DFT results

Compound  Space group  Theory  Result
RbTiBr3  P-1  r2SCAN+U+rVV10  elastic stiffness constant C44 10.7 GPa; elastic stiffness constant C55 2.9 GPa; elastic stiffness constant C66 3.4 GPa; elastic stiffness constant C14 1.0 GPa; elastic stiffness constant C15 -4.3 GPa; elastic stiffness constant C16 -5.4 GPa
La3Ir4Al7  C2/m  r²SCAN  elastic stiffness constant C44 56.2 GPa; elastic stiffness constant C55 19.2 GPa; elastic stiffness constant C66 34.3 GPa; elastic stiffness constant C15 -4.4 GPa; elastic stiffness constant C25 4.2 GPa; elastic stiffness constant C35 0.6 GPa
Ni2ScSi4Y  Amm2, No. 38  r²SCAN  elastic stiffness constant C44 69.2 GPa; elastic stiffness constant C55 82.0 GPa; elastic stiffness constant C66 72.9 GPa
NaSb  P21/c  r2SCAN+rVV10  elastic stiffness constant C11 37.1 GPa; elastic stiffness constant C12 16.0 GPa; elastic stiffness constant C13 16.1 GPa; elastic stiffness constant C22 48.4 GPa; elastic stiffness constant C23 14.3 GPa; elastic stiffness constant C33 37.3 GPa
Fe4NaSb12  Im-3, No. 204  r²SCAN  elastic stiffness constant C11 164 GPa; elastic stiffness constant C12 24.1 GPa; elastic stiffness constant C44 41.0 GPa
Ta5VW6  Immm, No. 71  r²SCAN  elastic stiffness constant C44 62.9 GPa; elastic stiffness constant C55 87.7 GPa; elastic stiffness constant C66 59.2 GPa
V3Ni4P4  Pm  r²SCAN  elastic stiffness constant C11 275 GPa; elastic stiffness constant C12 128 GPa; elastic stiffness constant C13 116 GPa; elastic stiffness constant C22 270 GPa; elastic stiffness constant C23 136 GPa; elastic stiffness constant C33 360 GPa
GaV2O5  C2/c  r2SCAN+U  elastic stiffness constant C11 280 GPa; elastic stiffness constant C12 158 GPa; elastic stiffness constant C13 101 GPa; elastic stiffness constant C22 253 GPa; elastic stiffness constant C23 96.5 GPa; elastic stiffness constant C33 195 GPa
CuGa4PtY2  Amm2, No. 38  r²SCAN  elastic stiffness constant C11 172 GPa; elastic stiffness constant C12 96.4 GPa; elastic stiffness constant C13 44.4 GPa; elastic stiffness constant C22 197 GPa; elastic stiffness constant C23 64.7 GPa; elastic stiffness constant C33 195 GPa
C10H18CdN4O8  C2/m  r2SCAN+rVV10  elastic stiffness constant C11 57.5 GPa; elastic stiffness constant C12 6.5 GPa; elastic stiffness constant C13 23.4 GPa; elastic stiffness constant C22 24.7 GPa; elastic stiffness constant C23 17.0 GPa; elastic stiffness constant C33 85.9 GPa
Ba5Rh2  C2/c, No. 15  r²SCAN  elastic stiffness constant C44 9.1 GPa; elastic stiffness constant C55 9.2 GPa; elastic stiffness constant C66 2.9 GPa; elastic stiffness constant C15 -0.7 GPa; elastic stiffness constant C25 -4.3 GPa; elastic stiffness constant C35 -3.0 GPa
AuBi2Hf6  P-62m, No. 189  r²SCAN  elastic stiffness constant C11 201 GPa; elastic stiffness constant C12 95.1 GPa; elastic stiffness constant C13 92.2 GPa; elastic stiffness constant C33 152 GPa; elastic stiffness constant C44 68.2 GPa
BaF4Mg  Cmcm, No. 63  r²SCAN  elastic stiffness constant C44 19.6 GPa; elastic stiffness constant C55 57.5 GPa; elastic stiffness constant C66 29.2 GPa
InLa2Pd6  P-3m1, No. 164  r²SCAN  elastic stiffness constant C11 172 GPa; elastic stiffness constant C12 79.4 GPa; elastic stiffness constant C13 80.9 GPa; elastic stiffness constant C33 128 GPa; elastic stiffness constant C44 21.8 GPa; elastic stiffness constant C14 6.8 GPa
Ag2AlSbSe4  P1  r2SCAN+rVV10  elastic stiffness constant C24 -9.0 GPa; elastic stiffness constant C25 4.3 GPa; elastic stiffness constant C26 -10.9 GPa; elastic stiffness constant C34 -4.5 GPa; elastic stiffness constant C35 4.0 GPa; elastic stiffness constant C36 -3.7 GPa
IrNi2Pt2  R-3m, No. 166  r²SCAN  elastic stiffness constant C11 447 GPa; elastic stiffness constant C12 198 GPa; elastic stiffness constant C13 169 GPa; elastic stiffness constant C33 380 GPa; elastic stiffness constant C44 62.0 GPa; elastic stiffness constant C14 4.9 GPa
SrCa3  C2/m  r²SCAN  elastic stiffness constant C11 32.1 GPa; elastic stiffness constant C12 5.6 GPa; elastic stiffness constant C13 10.0 GPa; elastic stiffness constant C22 29.3 GPa; elastic stiffness constant C23 12.0 GPa; elastic stiffness constant C33 26.3 GPa
Au4Ba5Ca  C2/m, No. 12  r²SCAN  elastic stiffness constant C46 -1.5 GPa
CeCsLiS3  P21/m, No. 11  r2SCAN+rVV10  elastic stiffness constant C44 20.2 GPa; elastic stiffness constant C55 15.2 GPa; elastic stiffness constant C66 18.9 GPa; elastic stiffness constant C15 1.1 GPa; elastic stiffness constant C25 1.9 GPa; elastic stiffness constant C35 6.1 GPa
AgBi6O4(PO4)4  P-1  r²SCAN  elastic stiffness constant C45 9.8 GPa; elastic stiffness constant C46 3.3 GPa; elastic stiffness constant C56 9.9 GPa
AgO7P2Sr  P21/c, No. 14  r²SCAN  elastic stiffness constant C11 112 GPa; elastic stiffness constant C12 48.3 GPa; elastic stiffness constant C13 45.7 GPa; elastic stiffness constant C22 119 GPa; elastic stiffness constant C23 29.6 GPa; elastic stiffness constant C33 101 GPa
NaO4SiYb  Pnma, No. 62  r²SCAN  elastic stiffness constant C44 41.1 GPa; elastic stiffness constant C55 65.1 GPa; elastic stiffness constant C66 47.9 GPa
N16Zr15  P-1, No. 2  r²SCAN  elastic stiffness constant C45 -15.9 GPa; elastic stiffness constant C46 6.0 GPa; elastic stiffness constant C56 -11.8 GPa
BaPdCuSi2  I-4m2  r²SCAN  elastic stiffness constant C11 149 GPa; elastic stiffness constant C12 54.7 GPa; elastic stiffness constant C13 63.2 GPa; elastic stiffness constant C33 56.0 GPa; elastic stiffness constant C44 49.6 GPa; elastic stiffness constant C66 34.9 GPa